Compound  System  Method  Substitutional energy [eV]
wurtzite-stannite Cu₂HgSiS₄  Nb atom occupying a Si lattice site, 1 in 4  DFT (PBEsol)  0.34